Calculated properties

Crystal; Symmetry; Case; Functional; Calculated band gap [eV]
triclinic AsIn3Se4Zn; P1, triclinic; P1 ordering, 50% unlike pairs; GW (G₀W₀@r2SCAN); 1.8